Computed values

formula, symmetry, case, method, IP [eV]
Y₂O₂(O₂), C2/m, "(0 0 1) surface, O-terminated, with Y beneath, from the bulk band edges", r2SCAN, 5.77
high-temperature clinoenstatite (MgSiO₃), C2/c, "(0 1 0) surface, terminated by a half-occupied layer of O, with Mg beneath, from the bulk band edges", HSE06, 8.78
(01-12) SrTi(BO₃)₂ surface, R-3, "terminated by a half-occupied layer of O, with B, O, a half-occupied layer of O and SrTi beneath, from the bulk band edges", HSE06, 8.38
(1 0 0) BaSrMnWO₆ surface, F-43m, "MnWO₄-terminated, with O beneath, from the bulk band edges", HSE06, 5.74
(1 1 1) CaScS₂F surface, P4/nmm, "Ca-terminated, with S beneath, from the bulk band edges", HSE06, 5.65
(10-11) TiTa₃O₆ surface, R-3, "O-terminated, with O and Ta beneath, from the bulk band edges", HSE06, 4.74
(1 0 1) Ba₂ZnS₃ surface, Pnma, "terminated by a half-occupied layer of Zn, with 2 S beneath, from the bulk band edges", HSE06, 5.76
Li8SiO6, P63cm, "(11-20) surface, ending in O over 3 Li (out of Li3O) and Li2O2, from the bulk band edges", r2SCAN, 5.32
C7H9BrCuN, C2/c, "(100) surface, ending in Cu over H, from the bulk band edges", HSE06, 5.22
(0 1 0) Sc₂Se₂S surface, C2/m, "ScSe₂-terminated, with Sc₂S₂ beneath, from the bulk band edges", r2SCAN, 5.50
(1 0 0) TlEuMo₂O₈ surface, P4/nnc, "terminated by 2 O, with 2 O and TlEuMo₂ beneath, from the bulk band edges", HSE06, 8.16
Ba2HgS3, Pnma, "(100) surface, ending in Ba over S (out of HgS), Ba, S, Hg (out of HgS) and S, from the bulk band edges", HSE06, 3.46